Calculated properties

Task: estimate the r²SCAN-D4//ωB97X-D3(BJ) result for gaseous GeHEt2 (name: diethylhydridogermanium) (remark: not checked against measurements).
Answer: first vertical ionization energy 7.49 eV, ionization energy (adiabatic) 6.65 eV, vertical electron affinity 0.58 eV, adiabatic electron affinity 1.27 eV and anion vertical detachment energy 1.73 eV

Q: What does B2GP-PLYP-D3(BJ)//ωB97X-D3(BJ) give for gaseous CrF⁻ (quintet, anion of: chromium monofluoride)?
A: The electronic energy difference E(septet) − E(quintet) is 0.23 eV.

Task: estimate the LDA result for a 3-layer WSe2 slab with the stacking sequence AbA BcB CaC (sites labeled bottom to top, uppercase for anions, carriers induced equally by top and bottom gates, Fermi-Dirac occupations at 300 K, frozen geometry) (remark: not checked against measurements).
Answer: carrier fraction in layer 1 (counted from the bottom) at 1×10¹³ cm⁻² electron doping 0.39, carrier fraction in layer 2 (counted from the bottom) at 1×10¹³ cm⁻² electron doping 0.43, carrier fraction in layer 3 (counted from the bottom) at 1×10¹³ cm⁻² electron doping 0.18, carrier fraction in layer 1 (counted from the bottom) at 3×10¹³ cm⁻² electron doping 0.38, carrier fraction in layer 2 (counted from the bottom) at 3×10¹³ cm⁻² electron doping 0.40 and carrier fraction in layer 3 (counted from the bottom) at 3×10¹³ cm⁻² electron doping 0.21

Q: What does rev-vdW-DF2//r²SCAN+rVV10 give for AlEt3 adsorbed on hydroxylated anatase TiO2(001), with 4.7 terminal OH per nm² (coverage 0.78 per nm², intact) (remark: not checked against measurements; the real surface's reconstruction is left out; counts from the monomer, though the vapour can be largely dimers)?
A: The electronic adsorption energy ΔE_ads, exothermic negative is -1.22 eV.